Simulation summary

When orthorhombic NdInO3 (Pnma) is calculated with DFT-r2SCAN, the G-modulus is 65 GPa and the Young's modulus is 172 GPa.